Computed values

formula, space group, theory, clamped-ion permittivity ε_∞ computed with the r2SCAN functional
ThPtSn, F-43m, DFT-r2SCAN, 21.94